Simulation summary

Compound & Space group & Method & Result \\
\hline
Al$_{2}$Ga$_{2}$N$_{2}$AsSb & #25 & PET-MAD-S 1.6 (machine-learned potential) & ΔH$_{f}$ -0.35 eV per atom \\
Ca3Zn3BiAs2H3 & R3 & PBEsol+D3 & electron effective mass m* 0.26 m0 \\
CdY$_{2}$PbO$_{6}$ & #146 & PBEsol & cell volume per atom 14.2 Å3/atom \\
Al$_{8}$N$_{5}$P$_{3}$ & #156 & PBEsol & incompressibility 127 GPa \\